crystal, space group, system, method, remark, result
zirconium tungsten oxide (ZrW3O8), #8, keeping the ZrTi3O8 lattice, DFT (r2SCAN), -, average nearest-neighbour interatomic distance 1.897 Å; mean distance between the W site and its first-shell neighbors 2.028 Å
Pb2La2ZnW2O12, #148, -, hybrid DFT (HSE06), -, density 8.751 g/cm³; average nearest-neighbour interatomic distance 2.048 Å; a-axis lattice constant 5.664 Å; cell parameter along the c axis 26.99 Å; mean Pb-site bond distance (CN = 6) 2.567 Å
BaMn2PAs, #107, -, DFT (LDA), -, computed bandgap 0.00 eV
intermetallic Ni5Co2Sn, #139, under 5 GPa pressure, hybrid DFT (HSE06), -, DOS near EF (about ±0.2 eV) 0.360 states/eV per atom; spin polarization around the Fermi energy -35.23 %; largest on-site spin moment 2.246 μB
intermetallic WMo, #227, -, rev-vdW-DF2, doubtful, average band velocity magnitude at EF 4.796 10⁵ m/s
silver aluminum gallium selenide (Ag2AlGaSe4), #82, -, DFT-PBEsol, -, orientationally averaged effective hole mass (harmonic average) 0.221 mₑ
intermetallic In2ScPd3, #123, -, BEEF-vdW, -, average volume per atom 18.5 Å³ per atom
Cd4SeTeS2, #38, "+1.6% (100) biaxial strain, out-of-plane dimension fixed", HSE06@PBE, -, computed bandgap 0.93 eV
Ga2Al2NP3, #156, -, HSE12s, -, computed bandgap 0.91 eV
intermetallic Ag5Al6, #71, -, TM, -, average volume per atom 16.7 Å³ per atom
Rb2O8IBr, #119, under 5 GPa pressure, hybrid DFT (HSE06), -, relative volume change -15.71 %
SrPdO3, P63/mmc, on the lattice of BaPdO3, BEEF-vdW, -, orientationally averaged effective hole mass (harmonic average) 2.480 mₑ
Zr3PbO, Cmcm, -, SevenNet-0 (machine-learned potential), -, Hill shear modulus 44.14 GPa; VRH-averaged elastic modulus E 118.9 GPa; Poisson's ratio (Voigt–Reuss–Hill average) 0.347; aggregate compressional wave velocity VP 4.625 km s⁻¹; vt (polycrystal) 2.240 km s⁻¹; ΘD (elastic) 282.1 K
Os4Si3Ge3, #21, -, DFT (LDA), -, computed minimum direct energy gap 0.733 eV
CuSiO3, Pmma, -1.6% biaxial strain in the (001) plane, r2SCAN+rVV10, not the ground state, largest on-site spin moment 0.693 μB
gallium vanadium oxide (GaVO4), #1, -, hybrid DFT (HSE06), -, computed minimum direct energy gap 3.831 eV
Na2GeN2, C2/m, -, DFT (r2SCAN), doubtful, orientationally averaged effective hole mass (harmonic average) 1.735 mₑ
Al5N3PAs, #160, -, DFT (LDA), -, DOS near EF (about ±0.2 eV) 0.129 states/eV per atom
intermetallic Pd8Li, #139, -, MACE-MPA-0 (machine-learned potential), -, Hill shear modulus 42.84 GPa; VRH-averaged elastic modulus E 114.9 GPa; elastic tensor component C11 194.9 GPa; elastic tensor component C12 62.00 GPa; elastic tensor component C13 105.9 GPa; elastic tensor component C33 145.2 GPa
intermetallic CePt4In, #216, -, hybrid DFT (HSE06), -, DOS near EF (about ±0.2 eV) 0.543 states/eV per atom
Ni9ZnGa2, P4/mmm, -, PET-OMat-S (machine-learned potential), -, bulk modulus 177 GPa
intermetallic Sr2HgSn, #123, "P4/mmm ordered phase, 67% dissimilar pairs", GAM, -, DOS near EF (about ±0.4 eV) 0.522 states/eV per atom
cesium potassium vanadium iodide (Cs2KVI6), #225, -, DFT-PBEsol, -, formation energy -1.25 eV atom⁻¹
intermetallic TiNb2Ga3, #65, keeping the TiV2Ga3 lattice, WC, -, DOS near EF (about ±0.2 eV) 0.355 states/eV per atom
intermetallic MgLa2Li3Al4, #115, keeping the MgLa2Zn3Al4 lattice, DFT-PBEsol, -, DOS near EF (about ±0.2 eV) 0.919 states/eV per atom
H2CdF4, #12, under 2.5 GPa pressure, hybrid DFT (HSE06), -, computed minimum direct energy gap 6.992 eV; orientationally averaged effective hole mass (harmonic average) 2.733 mₑ
Er2SbSe, #166, -, BEEF-vdW, -, DOS near EF (about ±0.2 eV) 2.576 states/eV per atom; average band velocity magnitude at EF 0.475 10⁵ m/s; spin polarization around the Fermi energy -95.51 %; largest on-site spin moment 2.394 μB
K2TiBr4I2, #12, -, SCAN, -, orientationally averaged effective hole mass (harmonic average) 1.201 mₑ; median optical transition energy 4.568 eV
tantalum tungsten molybdenum nitride (TaW4MoN6), #187, -, DFT-PBEsol, -, formation energy -0.51 eV atom⁻¹
Mg6RuS6O2, #139, -, r2SCAN+rVV10, -, computed bandgap 0.82 eV
intermetallic Pt4CoNi, #129, sheared by +3% between the [110] and [001] axes, hybrid DFT (HSE06), -, magnetic moment per atom 0.74 μB/atom
intermetallic Ni3Ag2Ga, #65, -, DFT-PBEsol, -, average volume per atom 12.9 Å³ per atom